First-principles data

At the RPBE//rev-vdW-DF2 level, the reaction Ru(CH2CHCH2)2(cod)* → Ru(CH2CHCH2)(CH2CCH2)(cod)* + H* on Ru(0001) precovered with 10.1 H per nm² (1.59 nm² cell, cod: 1,5-cyclooctadiene) (remark: the search may have missed a lower arrangement of the layer; it binds differently on the clean surface) shows a transition-state destabilisation relative to the clean surface, both energies referenced to the gas (positive = less stable) of -0.13 eV. According to rev-vdW-DF2, the reaction MoO2Br2* + B* → MoO2Br* + BBr* on Mo(110) precovered with 23.2 B per nm² (1.12 nm² cell) (remark: this method missed its lab check on clean surfaces' barriers) has a transition-state destabilisation relative to the clean surface, both energies referenced to the gas (positive = less stable) of 2.32 eV.